{"formula": "VO2(B)", "case": "(100) facet, 11.5 Å film", "xc": "r2SCAN", "net magnetic moment [μB per atom]": 0.33}
{"formula": "B2 NiMn(110) surface", "sg": "Pm-3m", "case": "6.1 Å film", "xc": "PBEsol", "net magnetic moment [μB per atom]": 2.15}
{"formula": "Fe2Co3(001) surface", "sg": "C2/m", "case": "4.0 Å film", "xc": "PBEsol", "net magnetic moment [μB per atom]": 2.19}
{"formula": "MnZnCl4", "sg": "C2/m", "case": "two-dimensional crystal, 2 layers", "xc": "rVV10", "net magnetic moment [μB per atom]": 0.83}
{"formula": "CoFe", "sg": "Pm-3m", "case": "(110) surface, 11.9 Å film", "xc": "PBEsol", "net magnetic moment [μB per atom]": 2.21}
{"formula": "siderite (FeCO3)", "xc": "r2SCAN", "net magnetic moment [μB per atom]": 0.80}
{"formula": "fcc Ni(001) surface", "case": "8.7 Å film", "xc": "PBEsol", "net magnetic moment [μB per atom]": 0.70}
{"formula": "Li2VAlO4", "sg": "Pmmn", "case": "(100) surface, 4.0 Å film", "xc": "r²SCAN+D3(BJ)-ATM", "net magnetic moment [μB per atom]": 0.25}
{"formula": "K2MgMnF6", "sg": "C2/m", "xc": "r2SCAN", "net magnetic moment [μB per atom]": 0.50}
{"formula": "MnCoSi(001) surface", "sg": "Pnma", "case": "13.6 Å film", "xc": "PBE", "net magnetic moment [μB per atom]": 1.19}
{"formula": "hexagonal Gd2O3(0001) surface", "sg": "P-3m1", "case": "11.7 Å film", "xc": "r²SCAN+rVV10", "net magnetic moment [μB per atom]": 2.80}
{"formula": "NiAs-type CrSb", "sg": "P6_3/mmc", "xc": "WC", "net magnetic moment [μB per atom]": 1.30}
{"formula": "MnCoPdNi(110) surface", "sg": "Pmm2", "case": "4.2 Å film", "xc": "PBEsol", "net magnetic moment [μB per atom]": 1.65}
{"formula": "Co(110) surface", "sg": "Fm-3m", "case": "6.1 Å film", "xc": "PBEsol", "net magnetic moment [μB per atom]": 1.69}
{"formula": "Fe2PtPd", "sg": "Pmmm", "xc": "LDA", "net magnetic moment [μB per atom]": 1.58}
{"formula": "LiCrSSe(11-20) surface", "sg": "R3m", "case": "5.4 Å film", "xc": "r2SCAN", "net magnetic moment [μB per atom]": 0.75}
{"formula": "FeCoNi(11-20) surface", "sg": "P3m1", "case": "6.2 Å film", "xc": "r2SCAN", "net magnetic moment [μB per atom]": 1.84}
{"formula": "FeCoP", "sg": "P-62m", "xc": "PBEsol", "net magnetic moment [μB per atom]": 0.70}
{"formula": "TaV2Co6Ni3", "sg": "R-3m", "xc": "r2SCAN", "remark": "doubtful", "net magnetic moment [μB per atom]": 0.28}
{"formula": "FeCo3B2", "sg": "Fmm2", "xc": "PBE", "net magnetic moment [μB per atom]": 0.91}
{"formula": "FeNi3O4", "sg": "Pm-3m", "xc": "PBE", "remark": "not the ground state", "net magnetic moment [μB per atom]": 1.24}
{"formula": "TiCo3", "case": "slab model of the (111) surface, about 8 Å thick, with Rh for the outermost Co", "xc": "r2SCAN", "net magnetic moment [μB per atom]": 0.53}
{"formula": "CrCl3", "sg": "P3_212", "case": "two-dimensional crystal, 2 layers", "xc": "LDA", "net magnetic moment [μB per atom]": 0.75}
{"formula": "L10 NiPt(110) surface", "sg": "P4/mmm", "case": "7.6 Å film", "xc": "LDA", "net magnetic moment [μB per atom]": 0.36}